formula & space group & system & functional & remark & surface energy γ [J/m^2] \\
\hline
(110) La2Ni2Au surface & Cmmm & film 11.3 angstroms in thickness & hybrid DFT (HSE06) & doubtful: it includes the strain energy of another functional's geometry & 1.14 \\
Ag2Sn & I4/mmm & (100) surface, 7.3 Å film & r2SCAN+SOC & doubtful: it includes the strain energy of another functional's geometry & 0.70 \\